## diamond cubic silicon, substitutional Ti (TiSi), charge -1, spin 1/2, about D2d symmetry, nucleus: Si with 4 Si at 2.34 to 2.36 Å, 5.98 Å from the atom with the most spin, mean of 8 alike
HSE06 hybrid DFT results
remark: sensitive to the k-mesh; the isotropic part lacks core polarization
principal ²⁹Si hyperfine value (smallest in size): 0.86 MHz
principal ²⁹Si hyperfine value (middle in size): 1.13 MHz
principal ²⁹Si hyperfine value (largest in size): 1.19 MHz

## layered hexagonal (held flat) AlN with Dy on 33.3% of the cation sites, stress-free, one quasi-random Al32Dy16N48 cell
DFT (PBEsol) results
remark: not checked against measurements
energy relative to the wurtzite phase: 184.2 meV per formula unit

## SiFI2* → SiI2* + F* on C49 TiSi2(021) (Si-terminated, a < c < b setting)
optB88-vdW//rev-vdW-DF2 results
remark: not checked against measurements; an adsorbate has partly split
reaction energy (each species adsorbed separately): -0.15 eV

## Ir_6 on one layer of hexagonal BN (h-BN), minimum-energy configuration found, non-reacted with the surface
DFT (PBEsol) results
remark: the same calculation in r2SCAN+rVV10 missed its lab check
binding energy per atom against isolated adatoms (positive if bound): 3.47 eV
energy to detach one atom as an isolated adatom: 5.25 eV
energy per atom relative to the bulk metal: 3.28 eV
binding energy per atom against free atoms (positive if bound): 5.10 eV
energy to split into adsorbed clusters of 4 and 2 atoms: 5.68 eV
energy to split into adsorbed clusters of 3 and 3 atoms: 6.19 eV

## β-Si3N4(0001) with 6.0 F and 6.0 NH per nm², recoil ejection of NH from the surface, kick 50° from the outward normal at a random open azimuth to the group NH as a whole, which has 2 N-Si bonds to the surface and whose N lies 1.32 Å below the highest atom, 1.50 nm² cell at 0 K
r²SCAN molecular dynamics results
remark: not checked against measurements
outward kinetic energy left to the NH once it has escaped (estimated after a recoil of 11.63 eV): 1.15 eV
outward kinetic energy left to the NH once it has escaped (estimated after a recoil of 13.22 eV): 2.51 eV
outward kinetic energy left to the NH once it has escaped (estimated after a recoil of 17.06 eV): 3.72 eV

## amorphous In-Ga-Zn oxide (In:Ga:Zn = 3:1:2), H atom (of a hydroxyl; nearest O at 0.977 and 1.91 Å; its O has In at 2.27 Å (which has 6 O), In at 2.30 Å (5 O), In at 2.32 Å (6 O)) at interstitial H (charge -1; as a hydroxyl; nearest metals In at 2.3 Å, In at 2.4 Å, In at 2.4 Å, In at 2.8 Å and In at 2.9 Å)
r2SCAN meta-GGA results
remark: such values missed their lab check, which had only other elements; a learned potential made the glass; it may ionize in a larger cell; metals trap two of the electrons, and in HSE06 such forms are almost never as stable as charge +1
quadrupole coupling C_Q of ²H: 0.257 MHz
field-gradient asymmetry η: 0.07

## wurtzite GaN with La on 16.7% of the cation sites, (0001) film at +1% biaxial strain, one quasi-random Ga40La8N48 cell
r2SCAN meta-GGA results
remark: the same calculation in r2SCAN+rVV10 missed its lab check
optical permittivity perpendicular to c: 6.26
optical permittivity along c: 6.27

## InGaZnO$_{4}$ (amorphous), O atom (neighbours Zn at 2.06 Å (which has 4 O), In at 2.11 Å (5 O), In at 2.15 Å (5 O), In at 2.24 Å (6 O); 2.32 Å from the defect) at an O vacancy (charge +2; the missing O was bonded to 2 In, 1 Ga and 1 Zn; nearest metals In at 2.3 Å, In at 2.3 Å, Zn at 2.5 Å, Ga at 2.9 Å and Ga at 3.2 Å)
r2SCAN meta-GGA results
remark: such values missed their lab check; a learned potential made the glass; the sign means little, as η is near 1
quadrupole coupling C_Q of ¹⁷O: -2.03 MHz
field-gradient asymmetry η: 0.83

## copper in Fm$\bar{3}$m, cubic, S at an interstitial site (S$_{\mathrm{i}}$)
r2SCAN meta-GGA results
remark: not checked against measurements; may not be converged with the cell's size
formation energy relative to that of S's most stable site: 1.97 eV

## hydroxyl-terminated cubic bixbyite In$_{2}$O$_{3}$(111) carrying 3.4 bridging OH groups per nm², after 2.3 OH groups per nm² were each replaced by one F, lateral cell area of 1.78 nm²
r²SCAN+rVV10 results
mean Bader charge before the modification (surface In bonded to 1 F of the added atoms): 1.96 e
mean Bader charge after the modification (surface In bonded to 1 F of the added atoms): 1.98 e
mean length of the intact back bonds to O before the modification (surface In bonded to 1 F of the added atoms): 2.200 Å
mean length of the intact back bonds to O after the modification (surface In bonded to 1 F of the added atoms): 2.193 Å

## Σ59 (3 3 10)[1-10] symmetric tilt grain boundary in bcc Ta
RPBE results
remark: the same calculation in r2SCAN missed its lab check; may depend on the cell's size
grain boundary energy: 1.231 J/m²

## adlayer of RhCp on Rh(211), simulation cell of 1.78 nm² in the surface plane
r²SCAN+rVV10//rev-vdW-DF2 results
remark: not checked against measurements; a forced packing, past saturation; the slab's lower magnetic state isn't used
mean formation energy per adsorbate (5.1 per nm², against Rh(s), CH4(g) and H2(g)): 5.87 eV

## *Ti(NH$_{3}$)Br → *Ti(NH$_{3}$) + *Br on the N/Ti-terminated TiN(100) facet
RPBE//rev-vdW-DF2 results
remark: the top lies below the separated reactants or products
activation barrier from the adsorbed reactant: 0.81 eV

## trimethylsilylated α-cristobalite SiO$_{2}$(101) with 2.4 OSiMe3 and 2.4 OH per nm², etch step (*O)Si(CH3)3 + HCl(g) + H2O(g) → (*O)SiCl(CH3)2 + CH4(g) + H2O(g) (HCl replacing CH3, with H2O as the proton's relay), lateral cell area of 1.63 nm²
ωB97M-V//r²SCAN+rVV10 with a CCSD(T) cluster correction results
remark: not checked against measurements
co-adsorption energy of both molecules before reaction (negative if bound): -1.10 eV
reaction energy (from the separated reactants to the separated products): -1.23 eV
reaction energy (from the separated reactants to the adsorbed products, before desorption): -1.74 eV
desorption energy of both gaseous products: 0.51 eV

## clean GaN(000$\bar{1}$) with a 2×2 Ga-adatom reconstruction, reaction C3H8(g) → CH(CH3)2* + H* (dissociative adsorption; CH(CH3)2 goes to the Ga adatom and H to the N rest atom) at an adatom and the nearest rest atom (bare Ga and bare N), 1.05 nm² slab cell
transition-state theory on HSE06-D3(BJ)//r²SCAN+rVV10 results
remark: r2SCAN+rVV10 missed its lab check on barriers
log10 of the rate of crossing the barrier in s⁻¹ (from the gas at 1 Torr, per free site, 700 °C): -0.9
log10 of the rate of crossing the barrier in s⁻¹ (from the gas at 1 Torr, per free site, 900 °C): -0.3
log10 of the rate of crossing the barrier in s⁻¹ (from the gas at 1 Torr, per free site, 1100 °C): 0.1
log10 of the rate constant of crossing the barrier in s⁻¹ (from the adsorbed state, 700 °C): 7.2
log10 of the rate constant of crossing the barrier in s⁻¹ (from the adsorbed state, 900 °C): 8.1
log10 of the rate constant of crossing the barrier in s⁻¹ (from the adsorbed state, 1100 °C): 8.7

## gas-phase dissociative ionization e⁻ + SiH2(iPr) → SiH(iPr)⁺ + H + 2 e⁻
PBE0-D3(BJ)//ωB97X-D3(BJ) results
remark: not checked against measurements
thermochemical threshold energy at 0 K: 10.62 eV

## the gas-phase ion-pair formation e⁻ + AlH(SiMe3) → Al(SiMe3)⁺ + H⁻ + e⁻
PBE0-D3(BJ)//ωB97X-D3(BJ) results
remark: not checked against measurements
thermochemical threshold energy at 0 K: 8.18 eV

## fluorinated m-HfO$_{2}$($\bar{1}$11) with 18.3 F/nm², ligand transfer F* + Al(CH3)3 → CH3* + AlF(CH3)2, which hands CH3 to a top Hf atom (originally bonded to 5 F and 3 O), lateral cell area of 1.31 nm²
HSE06-D3(BJ)//r²SCAN+rVV10 results
remark: not checked against measurements; the starting site has a lower form; the surface is metastable, as it has a lower form
adsorption energy before reaction (negative if bound): -0.86 eV
reaction energy (from the separated reactants to the separated products): 0.17 eV
reaction energy (from the separated reactants to the adsorbed products, before desorption): -1.49 eV
desorption energy of the gaseous product: 1.66 eV

## Be-substituted rocksalt MgO (8 Be_Mg per 16-f.u. cell), single quasirandom supercell, lattice fixed at its zero-stress parameters, P1 symmetry, a ≤ b ≤ c in pseudocubic notation, single-domain state at 0 K
r²SCAN+rVV10 with PBEsol's Born charges and ε∞ results
remark: this method missed its lab check; the rock-salt cell is probably only metastable; r2SCAN+rVV10 misses the rise in permittivity seen in real (Be,Mg)O films
mean static permittivity: 14.6
static permittivity along a: 12.6
static permittivity along b: 17.2
static permittivity along c: 14.0

## the gas-phase dissociative electron attachment e⁻ + NiPr → (CH3)2CN + H⁻, parent molecule: isopropylnitrene
PBE0-D3(BJ)//ωB97X-D3(BJ) results
remark: not checked against measurements
thermochemical threshold energy at 0 K: 0.59 eV

## amorphous indium gallium zinc oxide with an atomic ratio of In:Ga:Zn = 1:2:1, O atom (bonded to 1 In, 2 Ga and 1 Zn at 1.84 to 2.30 Å), no defects, quench #1
HSE06 on r²SCAN geometries results
remark: such values missed their lab check; a learned potential made the glass; the sign means little, as η is near 1
quadrupole coupling C_Q of ¹⁷O: 3.83 MHz

## gaseous SnHI3, name: hydridotriiodotin
PBE0-D3(BJ)//ωB97X-D3(BJ) results
remark: not checked against measurements; probably a little low, as the bonds to iodine come out too short
vertical electron affinity: 1.19 eV
anion vertical detachment energy: 2.92 eV

## amorphous indium gallium zinc oxide with an atomic ratio of In:Ga:Zn = 5:1:6, O vacancy (charge +1; the missing O was bonded to 1 In, 1 Ga and 2 Zn; nearest metals Ga at 1.7 Å, Zn at 1.8 Å, Zn at 2.0 Å, In at 2.6 Å and Zn at 3.3 Å)
HSE06 on r²SCAN geometries results
remark: not checked against measurements; a learned potential made the glass; this form is never the stable one in HSE06
standard deviation of the whole ESR pattern from In, Ga and H hyperfine splittings: 24.7 mT
standard deviation of the whole ESR pattern from In, Ga and H hyperfine splittings (without the nucleus that adds most): 5.7 mT
participation ratio of the spin (as a share of a cell of about 160 atoms): 0.071

## amorphous Al$_{2}$O$_{3}$ with a surface OH density of 7.2 nm⁻², surface O atom (bonded to 2 H and Al; donating an H bond to Br; 0.1 Å below the adsorbate-free surface's top heavy atom) beside reacted HBr (split into Br (with no bond to the surface) and H (on O)), 0.90 nm⁻² coverage
r²SCAN+rVV10 results
remark: one small patch, and a learned potential made the glass; the surface is metastable, as it has a lower form; other products may be lower
shortest bond length O-H: 0.97 Å
longest bond length O-H: 1.02 Å
bond length O-Al: 1.89 Å
hydrogen-bond length from H to its acceptor (donated to Br): 2.03 Å

## reaction C$_{2}$H$_{2}$* + O* → CHC* + OH* on the Ru(10$\bar{1}$5) surface
rev-vdW-DF2 results
remark: not checked against measurements
reaction energy (each species adsorbed separately): -0.14 eV

## α-germanium telluride, Ga dopant on a Ge site (GaGe)
DD-RSH-CAM + a hydrogenic model with r²SCAN's band mass results
remark: spin-orbit coupling matters here, and is left out; this method missed its lab check
transition level above valence band (0/-1): 0.00 eV
transition level below conduction band (0/-1): 0.55 eV

## monoclinic gallium oxide, Co dopant on a Ga site (CoGa), charge -1, spin 3/2, on the Ga site with 6 O at a mean 2.00 Å, about Cs symmetry, nucleus: O with 2 Ga at 1.80 to 1.89 Å and 1 Co at 2.05 Å, 2.05 Å from the atom with the most spin, mean of 2 alike
r²SCAN on HSE06 geometries results
remark: in a test radical the isotropic part was over 25% off the all-electron value
isotropic ¹⁷O hyperfine coupling a: -16.3 MHz
axial ¹⁷O hyperfine coupling b (A∥ = a + 2b): -2.91 MHz

## 4H-SiC in P63mc, Ru on Si's site, in its lowest form at each charge
HSE06 hybrid DFT results
remark: not checked against measurements
lowest principal value of the elastic dipole (positive if it expands the crystal) (charge -1, Fermi level at the valence band top): 5.3 eV
middle principal value of the elastic dipole (positive if it expands the crystal) (charge -1, Fermi level at the valence band top): 5.3 eV
highest principal value of the elastic dipole (positive if it expands the crystal) (charge -1, Fermi level at the valence band top): 15.5 eV

## an isolated pair of neutral Br and Au atoms, lowest electronic state found
scalar-relativistic r²SCAN results
highest occupied orbital energy (0.35 Å apart): -4.39 eV
highest occupied orbital energy (0.4 Å apart): -4.31 eV
highest occupied orbital energy (0.45 Å apart): -3.74 eV
highest occupied orbital energy (0.5 Å apart): -3.54 eV
highest occupied orbital energy (0.6 Å apart): -3.06 eV
highest occupied orbital energy (0.7 Å apart): -3.17 eV

## aqueous cleavage of the Si-O bond of Si(OH)2F-OSi(OH)3 (a cluster model of SiO2) by water (helped by NH4⁺), microsolvated by 3 extra waters, 1 mol/L etchant, associative route
B3LYP-D4/C-PCM results
remark: this method missed its lab check
Gibbs energy rise at 25 °C (between the two points that set ωB97M-V's barrier): 51.3 kJ/mol

## Ni(CH$_{2}$CHCH$_{2}$) adsorbed on the Si-terminated NiSi$_{2}$(111) surface
rev-vdW-DF2 results
remark: this method missed its lab check
formation energy (against Ni(s), CH4(g) and H2(g)): 1.64 eV

## zinc-blende Si$_{0.5}$Ge$_{0.5}$, Si-site vacancy (VSi), ordered compound, not a random alloy, M$_{tot}$(q = 0) = 2 μB, M$_{tot}$(q = -1) = 3 μB, q = 0 in a local, not global, energy minimum
DD-r²SCAN results
remark: the spin is unsure; such values missed their lab check
emission width at 0 K (electron capture at charge 0): 0.09 eV
emission width at 0 K (hole capture at charge -1): 0.05 eV